DFT results

We ran PBEsol ΔSCF on HSE06 geometries on a Si atom (bonded to 1 H at 1.81 Å and 3 C at 1.84 to 1.86 Å; bonded to the added H; 5.9 Å into the 4H-SiC from the interface at the Si face (0001) of 4H-SiC) at interstitial H (charge +1; 4.5 Å into the 4H-SiC from the interface at the Si face (0001) of 4H-SiC) in a stack of SiO2 on the polar faces of 4H-SiC (model 3) (remark: atoms' shifts narrowly missed their lab check; one small model of the interface; the frozen core made Si's shifts 12% too large in test molecules) and found that its core-level Si 2p binding-energy shift (relative to the same atom without the defect) is 0.99 eV, its initial-state part of the Si 2p shift (relative to the same atom without the defect) is 1.06 eV and its final-state (screening) part of the Si 2p shift (relative to the same atom without the defect) is -0.07 eV.
We ran r²SCAN ΔSCF on HSE06 geometries on a Si atom (bonded to 3 O at 1.61 to 1.64 Å and 1 Si at 2.39 Å; 1.2 Å from the defect's centre; 3.3 Å into the amorphous SiO2 from the interface) at an O vacancy (charge 0; 2.7 Å into the amorphous SiO2 from the interface) in a stack of SiO₂ on (001) silicon under 1.5% in-plane biaxial compression (remark: atoms' shifts narrowly missed their lab check; one small model of the interface; the frozen core made Si's shifts 12% too large in test molecules; includes this model's interface dipole) and found that its core-level Si 2p binding-energy shift (relative to the mean line inside the Si without the defect) is 3.20 eV.
We ran r²SCAN ΔSCF on HSE06 geometries on a Si atom (bonded to 1 O at 1.63 Å, 2 N at 1.71 to 1.72 Å and 1 Si at 2.42 Å; 1.4 Å from the defect's centre; 1.0 Å into the amorphous Si4O5N2 from the interface) at an N vacancy (charge 0; spin moment 1 μB; 0.4 Å into the amorphous Si4O5N2 from the interface) in a stack of Si₄O₅N₂-on-silicon system with (001) substrate orientation (remark: atoms' shifts narrowly missed their lab check; one small model of the interface; the mean of any spin-split line; the frozen core made Si's shifts 12% too large in test molecules) and found that its core-level Si 2p binding-energy shift (relative to the same atom without the defect) is -0.30 eV.
When a Si atom (bonded to 1 H at 1.57 Å, 2 O at 1.61 to 1.67 Å and 1 Zr at 2.83 Å; bonded to the added H; 0.2 Å into the amorphous SiO2 from the interface) at an O vacancy with added H (charge -1; 0.3 Å into the amorphous SiO2 from the interface) in a stack of (100)-oriented orthorhombic Hf₀.₅Zr₀.₅O₂ on amorphous SiO₂ is calculated with HSE06 ΔSCF (remark: atoms' shifts narrowly missed their lab check; one small model of the interface; the alloy is an ordered stand-in; atoms move off their sites; the frozen core made Si's shifts 12% too large in test molecules), the core-level Si 2p binding-energy shift (relative to the mean line inside the amorphous SiO2 without the defect) is -2.33 eV.
When a pair made of a nitrogen-on-oxygen antisite and a nitrogen-on-oxygen antisite in sinoite (disilicon dinitride oxide) (charge +2, atom: Si with 4 N at 1.68 to 1.95 Å, 1.9 Å from the defect) is calculated with PBEsol ΔSCF on r²SCAN geometries (remark: such values missed their lab check; the frozen core may make Si's shifts 10 to 20% too large; less sure, as charge may have moved towards the hole), the core-level Si 2p binding-energy shift (relative to the perfect crystal) is 1.40 eV.